Computed values

HSE06 on r²SCAN geometries predicts that a Zn atom (bonded to 4 O at 1.95 to 2.04 Å) in amorphous InGaZnO4 quenched at 270 K/ps (quenched sample no. 1, free of defects) (remark: such values missed their lab check; a learned potential made the glass) has a ⁶⁷Zn NMR quadrupolar coupling parameter C_Q of 13.1 MHz.